BaCO3 in C2/m by DFT-r2SCAN → calculated min. direct gap 4.830 eV
trigonal Al3 As1 P2 in No. 156 by DFT-PBEsol → calculated min. direct gap 2.327 eV
hexagonal Ge1 Si1 in No. 187, shear strain of +1.2% between the [0001] and [11-20] directions by DFT-HSE06 → calculated min. direct gap 1.273 eV, E_strain 0.512 meV per atom, shear stress τ 0.640 GPa
rhombohedral Ga4 Hg1 P4 Se1 in No. 160 by r2SCAN+D3(BJ) → calculated min. direct gap 1.277 eV